compound & symmetry & case & method & remark & result \\
\hline
Al$_3$IrRh$_2$ & No. 164 & - & GGA-PBEsol & doubtful: it includes the strain energy of another functional's geometry & formation energy per atom -1.01 eV per atom \\
CdSnAs$_2$ (cadmium tin diarsenide) & No. 166 & (11$\bar{2}$0)-oriented surface, 7.9 Å film & GGA-PBEsol & - & γ$_{surf}$ 0.59 J m⁻² \\